Simulation summary

ScIrGa₂ (Cmcm) (+3% [010] uniaxial strain) was studied in DFT-r2SCAN, where its min. optical phonon freq. at Γ (imag. as negative) equals 60.95 cm^-1.

Within MACE-MPA-0 (machine-learned potential), CeSeH (P6₃/mmc) is found to have a volume per atom of 18 Å3/atom.